GaCaLiN2 (P2_1/c, No. 14), (010)-oriented surface, 10.3 Å film by PBEsol -> ionization energy 3.97 eV
Ti4P3 (I-43d, No. 220), neutral native phosphorus interstitial, 28-atom cell, P-rich by MACE-MPA-0 (machine-learned potential) -> formation energy 3.86 eV
CdPb2STe2 (P-3m1, No. 164), (11-20)-oriented surface, 10.8 Å film by r2SCAN -> surface energy 0.28 J/m²
InBr2 (Pnna), (001) surface, 10.3 Å film by PBEsol -> electron affinity 4.04 eV
Ba2HfSe4 (P21/m), Ta substituting for Hf, 1 in 4 by r2SCAN -> substitution energy 2.44 eV
Pd6Ca8Sr (R-3, No. 148) by r2SCAN -> volume 26.5 Å³ per atom
Al2GaAuLa (Imm2, No. 44), (100)-oriented surface, 8.6 Å film by r2SCAN+SOC -> density of states within about 0.2 eV of the Fermi level 0.551 states/eV per atom
In3Ni2 (P-3m1, No. 164), yttrium at the indium position (6-fold site), 5.56% Y by HSE06 -> density of states within about 0.4 eV of the Fermi level 0.270 states/eV per atom
C2NH8Br (P21/m), Te substituting for Br, 1 in 4 by evGW@r2SCAN (remark: doubtful) -> theoretical widest gap near the Fermi level 3.592 eV
CuZrSi2 (P4/nmm, No. 129), (100)-oriented surface, 3.7 Å film by rev-vdW-DF2 (remark: doubtful: it includes the strain energy of another functional's geometry) -> surface energy 1.89 J/m²
La3RhPt2In3 (P31m), neutral In interstitial, 27-atom cell by HISS (remark: doubtful: a label or description may not fit the structure that was computed) -> density of states within about 0.4 eV of the Fermi level 0.466 states/eV per atom
Ag2Cu (P-3m1), neutral Ag-on-Cu antisite (12-fold site), 36-atom cell, Cu-rich by PET-OMAD-S (machine-learned potential) -> formation energy -0.20 eV
FeMo3Ta2 (R-3m, No. 166) by SevenNet-0 (machine-learned potential) -> elastic constant C44 33.31 GPa, highest zone-centre vibration of the computed cell 281.8 cm⁻¹, Poisson's ratio (Hill average) 0.418, longitudinal speed of sound in a polycrystal 4.475 km/s, transverse speed of sound in a polycrystal 1.676 km/s, elastic Debye temperature 224.7 K
CuAl2-type dichromium boride, (100)-oriented surface, 5.1 Å film by PBEsol -> magnetic moment 0.45 μB per atom
Ni4Pd (C2/m, No. 12), (100)-oriented surface, 7.2 Å film by r2SCAN -> density of states within about 0.2 eV of the Fermi level 0.977 states/eV per atom, spin polarisation near the Fermi level -72.01 %, largest spin moment on one atom 0.874 μB
TaSn2VSe8 (P2/m, No. 10), bismuth at the selenium position (next to 1 Sn and 2 Ta), 1 in 16 by r2SCAN+D3(BJ) -> substitution energy 1.07 eV